Formula & Symmetry & System & Theory & Remark & Result \\
\hline
GaCuCaBa & No. 160 & - & DFT (LDA) & - & electronic density of states near the Fermi level (within about 0.2 eV) 0.771 states/eV per atom; average electron speed at the Fermi level 3.041 10⁵ m/s \\
CdAu$_3$ & No. 221 & - & DFT (r2SCAN) & - & electronic density of states near the Fermi level (within about 0.2 eV) 0.298 states/eV per atom; direction-averaged ω$_p$ 8.659 eV; orientationally averaged ρλ figure of merit 9.075 10⁻¹⁶ Ω m² \\
Co$_2$LiSi & No. 225 & - & DFT (PBEsol) & - & electronic density of states near the Fermi level (within about 0.2 eV) 0.599 states/eV per atom; average electron speed at the Fermi level 3.749 10⁵ m/s \\
NbRu2Cu & P4/mmm & - & PBEsol+SOC & - & electronic density of states near the Fermi level (within about 0.2 eV) 1.032 states/eV per atom \\
AgMgY$_4$ & No. 123 & - & AM05 & - & electronic density of states near the Fermi level (within about 0.2 eV) 1.655 states/eV per atom \\
Al$_2$Ga$_2$N$_3$P & No. 156 & +0.8% uniaxial strain along [1-100] & DFT (PBEsol) & - & electronic density of states near the Fermi level (within about 0.2 eV) 0.079 states/eV per atom; energy difference ΔE with respect to the unstrained lattice 0.438 meV per atom; uniaxial stress (+ tensile, − compressive) 1.538 GPa \\
Ni$_2$Si & No. 129 & - & DFT (r2SCAN) & doubtful: the average over energy may be far from the value at the Fermi level itself, and can even change the other way & electronic density of states near the Fermi level (within about 0.2 eV) 0.195 states/eV per atom \\
ScTe & No. 194 & +1.6% biaxial strain in the (0001) plane, other dimensions held & DFT (r2SCAN) & - & electronic density of states near the Fermi level (within about 0.2 eV) 0.630 states/eV per atom; energy difference ΔE with respect to the unstrained lattice 5.686 meV per atom; average in-plane stress (tensile positive) 2.156 GPa \\